Computed values

When Cr on Zn's site in BaSrZn2O2Se2 [P3m1] (site 1c at 2/3 1/3 0.77) is calculated with DFT-HSE06, the (2+/+) CTL above the VBM is 0.46 eV, the (2+/+) CTL below the CBM is 2.67 eV, the (+/0) CTL above the VBM is 1.35 eV, the (+/0) CTL below the CBM is 1.79 eV, the (0/-) CTL above the VBM is 3.08 eV and the (0/-) CTL below the CBM is 0.05 eV.
When a manganese substitutional on zinc (Mn_{Zn}) in monoclinic Ba2ZnSi2O7 [C2/c] is calculated with r2SCAN with HSE06 band edges (remark: further charges may be stable), the (2+/+) CTL above the VBM is 0.77 eV, the (2+/+) CTL below the CBM is 5.14 eV, the (+/0) CTL above the VBM is 2.23 eV and the (+/0) CTL below the CBM is 3.68 eV.
When a tellurium-on-arsenic antisite (Te_{As}) in rhombohedral ZnInAsTe [R3m] is calculated with DFT-HSE06, the (+/0) CTL above the VBM is 1.01 eV and the (+/0) CTL below the CBM is 0.00 eV.
When interstitial oxygen (O_{i}) in zircon-type BiVO4 is calculated with r2SCAN with HSE06 band edges, the (+/0) CTL above the VBM is 0.74 eV, the (+/0) CTL below the CBM is 3.00 eV, the (0/2-) CTL above the VBM is 1.89 eV and the (0/2-) CTL below the CBM is 1.85 eV.
When a fluorine substitutional on sulfur (F_{S}) in trigonal Pd3P2S8 [P-3m1] (Wyckoff position 2d (1/3, 2/3, 0.6)) is calculated with r2SCAN+rVV10 with HSE06 band edges, the (+/-) CTL above the VBM is 1.88 eV and the (+/-) CTL below the CBM is 0.72 eV.
We ran DFT-HSE06 on a carbon substitutional on oxygen (C_{O}) in orthorhombic La3BO3N2 [Pnma] (4c lattice site at (0.4, 0.25, 0.42) in reduced coordinates) and found that its (-/2-) CTL above the VBM is 1.95 eV and its (-/2-) CTL below the CBM is 0.20 eV.
We ran DFT-HSE06 on a vacant silicon site (Va_{Si}) in hexagonal La3CuSiS7 [P63] (remark: further charges may be stable) and found that its (2+/0) CTL above the VBM is 0.98 eV, its (2+/0) CTL below the CBM is 1.69 eV, its (0/2-) CTL above the VBM is 1.46 eV, its (0/2-) CTL below the CBM is 1.22 eV, its (2-/4-) CTL above the VBM is 2.06 eV and its (2-/4-) CTL below the CBM is 0.61 eV.
We ran DFT-HSE06 on a niobium substitutional on titanium (Nb_{Ti}) in cubic SrTiO3 (remark: further charges may be stable; The perfect crystal gains by a distortion that a defect or a carrier set off in another calculation, so it is probably unstable at 0 K, and these numbers are for the undistorted form) and found that its (+/0) CTL above the VBM is 3.34 eV and its (+/0) CTL below the CBM is 0.00 eV.
When a magnesium substitutional on hafnium (Mg_{Hf}) in o-HfO2 [Pca21] is calculated with DFT-r2SCAN (remark: the host may rearrange around Mg_Hf(0)), the (0/2-) CTL above the VBM is 0.28 eV.
When O vacancy in C22H24N4O4Zn [P-1] (site 2i at 0.12 0.82 0.14) is calculated with DD-RSH-CAM, the (2+/0) CTL above the VBM is 1.58 eV and the (2+/0) CTL below the CBM is 2.98 eV.
When the zirconium-germanium pair (Zr_{Al}–Ge_{Al}) in w-AlN is calculated with PBE0 (remark: the host may rearrange around Ge_Al–Zr_Al(-2)), the (-/2-) CTL above the VBM is 5.66 eV.
We ran r2SCAN with HSE06 band edges on interstitial oxygen (O_{i}) in aragonite-type SrCO3 and found that its (+/0) CTL above the VBM is 0.81 eV, its (+/0) CTL below the CBM is 5.63 eV, its (0/-) CTL above the VBM is 2.77 eV, its (0/-) CTL below the CBM is 3.67 eV, its (-/2-) CTL above the VBM is 3.73 eV and its (-/2-) CTL below the CBM is 2.71 eV.
We ran DFT-HSE06 on O on P's site in LaZnPO [P4/nmm] and found that its (+/-) CTL above the VBM is 1.19 eV and its (+/-) CTL below the CBM is 0.25 eV.
We ran DFT-HSE06 on the magnesium-aluminum pair (Mg_{Sc}–Al_{Sc}) in bixbyite Sc2O3 (remark: the host may rearrange around Al_Sc–Mg_Sc(+1); the host may rearrange around Al_Sc–Mg_Sc(+2)) and found that its (2+/+) CTL above the VBM is 0.38 eV and its (2+/+) CTL below the CBM is 5.31 eV.
When W on Ta's site in Ba2YTaO6 [I4/m] is calculated with DFT-HSE06, the (+/0) CTL above the VBM is 3.73 eV, the (+/0) CTL below the CBM is 1.34 eV, the (0/-) CTL above the VBM is 4.25 eV, the (0/-) CTL below the CBM is 0.82 eV, the (-/2-) CTL above the VBM is 4.80 eV and the (-/2-) CTL below the CBM is 0.26 eV.
We ran DFT-HSE06 on a vacant selenium site (Va_{Se}) in tetragonal Zn2SnSe4 [I-4] and found that its (2+/+) CTL above the VBM is 0.36 eV, its (2+/+) CTL below the CBM is 1.41 eV, its (+/0) CTL above the VBM is 0.43 eV and its (+/0) CTL below the CBM is 1.34 eV.
We ran DFT-HSE06 on interstitial beryllium (Be_{i}) in orthorhombic Zn2BeO3 [Imm2] (remark: further charges may be stable) and found that its (2+/+) CTL above the VBM is 3.35 eV, its (2+/+) CTL below the CBM is 0.22 eV, its (+/0) CTL above the VBM is 3.52 eV and its (+/0) CTL below the CBM is 0.06 eV.
We ran DD-RSH-CAM on interstitial oxygen (O_{i}) in monoclinic PdGeO4 [C2/m] and found that its (+/0) CTL above the VBM is 1.64 eV, its (+/0) CTL below the CBM is 2.44 eV, its (0/-) CTL above the VBM is 3.60 eV and its (0/-) CTL below the CBM is 0.48 eV.
We ran DFT-HSE06 on a zirconium substitutional on dysprosium (Zr_{Dy}) in monoclinic DyMoO4Cl [C2/m] (remark: further charges may be stable; 4f levels left out) and found that its (+/0) CTL above the VBM is 2.97 eV and its (+/0) CTL below the CBM is 0.83 eV.
We ran DFT-HSE06 on Se vacancy in Tb3CuSiSe7 [P63] (site 6c at 0.1 0.58 0.74) (remark: further charges may be stable; 4f levels left out) and found that its (2+/0) CTL above the VBM is 0.97 eV and its (2+/0) CTL below the CBM is 1.38 eV.
When a nitrogen substitutional on sulfur (N_{S}) in orthorhombic ZnBe2S3 [Fdd2] (16b site (0.02, 0.42, 0.62)) is calculated with DFT-HSE06 (remark: further charges may be stable), the (+/-) CTL above the VBM is 0.37 eV and the (+/-) CTL below the CBM is 3.73 eV.
We ran r2SCAN with HSE06 band edges on an aluminum substitutional on silicon (Al_{Si}) in wurtzite-stannite Cu2MgSiS4 and found that its (0/-) CTL above the VBM is 0.21 eV and its (0/-) CTL below the CBM is 2.85 eV.
When interstitial tin (Sn_{i}) in chalcopyrite ZnSnN2 is calculated with r2SCAN with HSE06 band edges (remark: further charges may be stable), the (4+/3+) CTL above the VBM is 1.05 eV, the (4+/3+) CTL below the CBM is 0.12 eV, the (3+/2+) CTL above the VBM is 1.11 eV, the (3+/2+) CTL below the CBM is 0.07 eV, the (2+/+) CTL above the VBM is 1.14 eV and the (2+/+) CTL below the CBM is 0.03 eV.
We ran DFT-r2SCAN on the vacancy-vacancy pair (Va_{Si}–Va_{Ge}) in zincblende SiGe (ordered alloy) (remark: v_Ge–v_Si can rearrange into a lower defect) and found that its (-/2-) CTL above the VBM is 0.50 eV and its (2-/3-) CTL above the VBM is 0.80 eV.
We ran r2SCAN+rVV10 with HSE06 band edges on O on Sb's site in Ga4SbAs3 [P-43m] and found that its (+/-) CTL above the VBM is 0.57 eV and its (+/-) CTL below the CBM is 0.26 eV.
When interstitial N in ThNBr [P4/nmm] is calculated with DFT-HSE06 (remark: further charges may be stable), the (5+/3+) CTL above the VBM is 0.10 eV, the (5+/3+) CTL below the CBM is 3.52 eV, the (3+/+) CTL above the VBM is 1.16 eV, the (3+/+) CTL below the CBM is 2.46 eV, the (+/-) CTL above the VBM is 1.43 eV and the (+/-) CTL below the CBM is 2.20 eV.
When a lead substitutional on bismuth (Pb_{Bi}) in trigonal BiB2O4F [P32] is calculated with DFT-HSE06 (remark: further charges may be stable), the (+/-) CTL above the VBM is 1.30 eV and the (+/-) CTL below the CBM is 4.65 eV.
We ran r2SCAN with HSE06 band edges on a vacant cobalt site (Va_{Co}) in orthorhombic MgCoBO4 [Pnma] and found that its (2-/3-) CTL above the VBM is 3.64 eV and its (2-/3-) CTL below the CBM is 0.76 eV.
We ran DFT-HSE06 on a fluorine substitutional on oxygen (F_{O}) in orthorhombic In2TiO5 [Pnma] (4c lattice site at (0.37, 0.25, 0.15) in reduced coordinates) and found that its (+/0) CTL above the VBM is 3.69 eV and its (+/0) CTL below the CBM is 0.00 eV.
When a thallium substitutional on lead (Tl_{Pb}) in monoclinic PbTiO3 [C2/c] is calculated with DFT-HSE06, the (+/-) CTL above the VBM is 1.00 eV and the (+/-) CTL below the CBM is 2.86 eV.
When a scandium substitutional on zirconium (Sc_{Zr}) in c-Zr3N4 [I-43d] is calculated with r2SCAN with HSE06 band edges, the (0/-) CTL above the VBM is 0.01 eV and the (0/-) CTL below the CBM is 1.56 eV.
We ran DFT-r2SCAN on the silicon-sulfur pair (Si_{C}–S_{C}) in cubic diamond (C) and found that its (2+/+) CTL above the VBM is 1.98 eV, its (+/0) CTL above the VBM is 2.87 eV and its (0/-) CTL above the VBM is 4.33 eV.